Simulation summary

We ran DFT (LDA) on the AlCu₅Pt₆(0 1 0) surface in Cmmm, No. 65 (17.6 Å thick film) and found that its work function Φ is 5.42 eV.

When the Ti₂Zr₂HfN₅(0 0 1) surface in Immm, No. 71 (15.6 Å thick film) is calculated with SCAN+rVV10, the work function Φ is 3.43 eV.

We ran r2SCAN+SOC on the (010) surface of PtAu5 in Cmmm (11.9 Å film) (remark: doubtful: the k-mesh, or the interpolation on it, may be too coarse) and found that its work function Φ is 5.24 eV.

When a (001) film of BaIr4In6 (about 10 Å thick (on the ordered crystal's own axes)) is calculated with mBEEF, the work function Φ is 4.16 eV.

When the Hf₂S₃(0 1 0) surface in C2/m, No. 12 (5.3 Å thick film) is calculated with WC, the work function Φ is 4.29 eV.

When a (100) film of La3GeN (about 10 Å thick (on the ordered crystal's own axes)) is calculated with HSE12s (remark: doubtful: this k-mesh is coarse for a metal), the work function Φ is 1.99 eV.

When the Zn₂NbMg(1 1 0) surface in P4/mmm, No. 123 (4.1 Å thick film) is calculated with DFT (r2SCAN), the work function Φ is 3.60 eV.

When the (110) surface of Pt5Zn4Ga in P4/mmm (8.0 Å film) is calculated with DFT (r2SCAN), the work function Φ is 4.77 eV.

We ran hybrid DFT (HSE06) on the GaPt₃(1 0 1) surface in I4/mcm, No. 140 (6.7 Å thick film) (remark: doubtful: the cells may differ in a second way, such as a distortion that only some of them made, so their differences needn't come from the stated change) and found that its work function Φ is 5.20 eV.

When the GaIrZr₄(1 0 0) surface in I422, No. 97 (13.2 Å thick film) is calculated with hybrid DFT (HSE06), the work function Φ is 3.28 eV.

When the CuTiB(0 0 1) surface in Cmcm, No. 63 (6.0 Å thick film) is calculated with hybrid DFT (HSE06), the work function Φ is 4.09 eV.

When a (11-20) film of Zn₂LaSrSi₂ (roughly 8 angstroms thick, using the ordered phase's crystallographic axes, outermost lanthanum atoms replaced by gadolinium) is calculated with DFT (r2SCAN) (remark: doubtful: the cells may be in different spin or electronic states, so their differences needn't come from the stated change), the work function Φ is 3.63 eV.

We ran optB88-vdW on the In₂IrO₆(0 0 1) surface in Pnnm, No. 58 (17.4 Å thick film) and found that its work function Φ is 5.19 eV.

When the Zn₂NiSc₃(1 1 0) surface in P4/mmm, No. 123 (9.1 Å thick film) is calculated with DFT (LDA), the work function Φ is 3.79 eV.

We ran DFT-PBEsol on the (11-20) surface of hcp Sn in P63/mmc (11.8 Å film) and found that its work function Φ is 4.12 eV. Measurements on Sn (phase not stated) find a work function of 4.42 eV (polycrystal, not well substantiated, contact potential difference).

When the AlAu₂Ti(1 1 0) surface in P4/mmm, No. 123 (8.6 Å thick film) is calculated with DFT (r2SCAN), the work function Φ is 4.38 eV.